Computed values

Na/Si(110) Schottky contact by r²SCAN → interfacial energy 0.450 J/m2
Cr/Si(111) Schottky contact by r²SCAN → interfacial energy 0.816 J/m2